First-principles data

## La2Ru4ZnGe3 in P-4m2, no. 115
TPSS results
density of states within about 0.2 eV of the Fermi energy: 0.469 states/eV per atom

## TiPt2Ni in I4/mmm
r2SCAN results
cell volume per atom: 14.0 Å3/atom

## MgSn5 in P-62m, no. 189, uniaxial strain ∥ [0001]: +2.25%
r2SCAN results
remark: doubtful
elastic strain energy: 2.603 meV/atom

## Ti3Cu2 in I4/mmm, no. 139, under 2 GPa
EAM (force field) results
cell volume per atom: 15.2 Å3/atom